Computed values

Calculations on cubic ZrRhZnIn in F-43m with SG4 yield a density of states N(E) averaged over approximately E_F ± 0.2 eV of 0.438 states/eV per atom and a Fermi-surface average of v_F of 2.754 10⁵ m/s.
With DFT (PBEsol), we obtain for hexagonal CaPtP in P-6m2 a density of states N(E) averaged over approximately E_F ± 0.2 eV of 0.393 states/eV per atom and a Fermi-surface average of v_F of 7.048 10⁵ m/s.
Calculations on the (11-20) surface plane of hexagonal AlB₂ in P6/mmm (9.0 Å film) with DFT (r2SCAN) yield a density of states N(E) averaged over approximately E_F ± 0.2 eV of 0.196 states/eV per atom.
With r2SCAN+rVV10, we obtain for the (10-10) surface of Ti2ZnAl3 in P63/mmc (13.3 Å film) a density of states N(E) averaged over approximately E_F ± 0.2 eV of 0.748 states/eV per atom.
With MGGAC, we obtain for the (110) surface plane of tetragonal Ta₂MnFe in P4/mmm (8.6 Å film) a density of states N(E) averaged over approximately E_F ± 0.2 eV of 0.735 states/eV per atom, an electron spin polarization in an energy window around E_F of 15.47 % and a maximum atom-resolved spin moment of 3.266 μ_B.
Calculations on cubic NiCuTe in F-43m with OFR2 yield a density of states N(E) averaged over approximately E_F ± 0.2 eV of 0.519 states/eV per atom and a Fermi-surface average of v_F of 5.942 10⁵ m/s.
With hybrid DFT (HSE06), we obtain for orthorhombic NiBi in Cmcm a density of states N(E) averaged over approximately E_F ± 0.2 eV of 0.440 states/eV per atom and a Fermi-surface average of v_F of 7.561 10⁵ m/s.
With r2SCAN+SOC, we obtain for the (110) surface plane of monoclinic Ta₅Cu in C2/m (9.6 Å film) a density of states N(E) averaged over approximately E_F ± 0.2 eV of 0.883 states/eV per atom.
Calculations on tetragonal MoRuAl in I4mm with r2SCAN+SOC yield a density of states N(E) averaged over approximately E_F ± 0.2 eV of 0.490 states/eV per atom and a Fermi-surface average of v_F of 4.559 10⁵ m/s.
Calculations on tetragonal Sn₂HgS₃ in I4/mmm with MVS yield a density of states N(E) averaged over approximately E_F ± 0.2 eV of 0.236 states/eV per atom.
With DFT (r2SCAN), we obtain for a (100) film of W5Mo4 (about 9 Å thick, with Co for the outermost W) a density of states N(E) averaged over approximately E_F ± 0.2 eV of 0.919 states/eV per atom.
Calculations on the (100) surface plane of orthorhombic ZrNiSi₂ in Cmcm (9.2 Å film) with hybrid DFT (HSE06) yield a density of states N(E) averaged over approximately E_F ± 0.2 eV of 0.368 states/eV per atom.